First-principles data

crystal, space group, case, theory, height above the unrelaxed terrace [Å], shortest Au-Cu distance [Å]
copper, Fm-3m, "gold as a solute on the (111) face, Au adatom in a terrace hcp hollow of the unreconstructed stepped (332) surface, 11.7 Å terraces separated by close-packed B steps with triangular microfacets, one adatom per 7.6 Å of step", PBEsol, 1.96, 2.49